Computed values

glassy InGaZnO₄, O atom (of a hydroxyl; neighbours Zn at 2.03 Å (which has 4 O), Zn at 2.07 Å (5 O), In at 2.35 Å (6 O); H at 0.970 Å; 0.97 Å from the defect) at interstitial H (charge +1; as a hydroxyl; nearest metals In at 2.5 Å, Zn at 2.5 Å, Zn at 2.5 Å, Ga at 2.8 Å and Zn at 3.1 Å) by r2SCAN meta-GGA (remark: such values missed their lab check; a learned potential made the glass) → C_Q(¹⁷O) -6.01 MHz, asymmetry η_Q of the quadrupole coupling tensor 0.33
germanium vacancy near the interface of HfO₂/SiO₂ on Si₀.₇₅Ge₀.₂₅(001) coherently strained to Si, 3.1 Å into the Si0.75Ge0.25 from interface 4, the lower (001) face of Si0.75Ge0.25 against SiO2, at a site bonded to 2 Ge + 2 Si by HSE06 hybrid DFT (remark: one site in one model; not converged with the cell's size; this method missed its lab check) → thermodynamic charge transition level ε(+1/0) referenced to the Si₀.₇₅Ge₀.₂₅ valence band maximum 0.03 eV, (+1/0) charge transition level below the CBM of Si₀.₇₅Ge₀.₂₅ 0.88 eV, E(+1/0) − E_V, with E_V of amorphous HfO₂ 3.52 eV, depth of the (+1/0) defect level below the conduction band edge of amorphous HfO₂ 2.03 eV, E(+1/0) − E_V, with E_V of amorphous SiO₂ 4.09 eV, depth of the (+1/0) defect level below the conduction band edge of amorphous SiO₂ 3.38 eV
wurtzite aluminum nitride in P6₃mc, Al-site vacancy paired with a S dopant on a N site (V_Al–S_N), charge -1, spin 1/2, about C1 symmetry, nucleus: Al with 4 N at 1.87 to 1.89 Å, 1.89 Å from the atom with the most spin by r2SCAN on HSE06 geometries → quadrupole coupling constant C_Q(²⁷Al) 4.26 MHz, Voronoi atomic spin population ρ 0.001 electrons
gaseous MnI, name: manganese monoiodide by binary-encounter-Bethe (BEB) theory on G0W0 levels//ωB97X-D3(BJ) (remark: not checked against measurements) → electron collisional ionisation rate coefficient in a Maxwellian plasma with kT_e = 2 eV 9.3e-16 m³/s, electron collisional ionisation rate coefficient in a Maxwellian plasma with kT_e = 3 eV 5.5e-15 m³/s, electron collisional ionisation rate coefficient in a Maxwellian plasma with kT_e = 5 eV 2.6e-14 m³/s, electron collisional ionisation rate coefficient in a Maxwellian plasma with kT_e = 10 eV 9.9e-14 m³/s
bare monoclinic HfO2(-111), C atom (in C9H21O3Ti; bonded to H, O and 2 C; one of 3 alike) of the adsorbed product of the step Ti(OiPr)4 → Ti(OiPr)3* + OiPr*, coverage 0.76 per nm² by r2SCAN+rVV10 (remark: the product may have lower forms) → C-H bond distance 1.09 Å, C-O bond distance 1.45 Å, length of the C–C bond 1.51 Å, perpendicular height above the outermost heavy atom of the adsorbate-free substrate 2.1 Å
OH-terminated a-Al₂O₃, reconstructed, then dosed with HF at 1.8 nm⁻², recoil ejection of AlF2 from the surface, kick along the outward normal to the group AlF2 as a whole, which has 2 Al-O bonds to the surface and whose Al lies 1.68 Å below the highest atom, 1.11 nm² cell at 0 K, one trajectory after a recoil of 18.77 eV by r2SCAN molecular dynamics (remark: may be off, as the trajectory didn't conserve energy well; a learned potential made the glass) → increase in potential energy at t = 62.96 fs 10.62 eV, increase in potential energy at t = 76.46 fs 11.36 eV, increase in potential energy at t = 94.43 fs 11.90 eV, increase in potential energy at t = 141.91 fs 10.54 eV, increase in potential energy at t = 256.81 fs 11.64 eV
amorphous indium-gallium oxide (1:1 In:Ga), Ga atom (bonded to 4 O at 1.82 to 1.88 Å), defect-free, quenched sample 7 by HSE06 on r2SCAN geometries (remark: such values missed their lab check; a learned potential made the glass) → nuclear quadrupole coupling constant C_Q of ⁷¹Ga 10.8 MHz
α-cristobalite SiO2(101) with 4.9 single silanols per nm², band of the antisymmetric deformation of CH3 bonded to O (4 modes per cell) at the reacting site after the step O-Hf(OMe)3* + H2S → O-Hf(OMe)2(SH)* + MeOH (earlier: Hf(OMe)4 monomer binds at O-H and loses OMe as MeOH), 1.6 nm² cell by DFT (PBEsol) (remark: such values missed their lab check in r2SCAN+rVV10; the product may have lower forms) → intensity-weighted band centre (harmonic) 1421 1/cm